First-principles data

compound; method; remark; energy of the triplet relative to the singlet [kJ/mol]
gaseous RhH(O)(CO)3; PW6B95-D3(BJ)//ωB97X-D3(BJ); a species has a lower, rearranged form; 44.9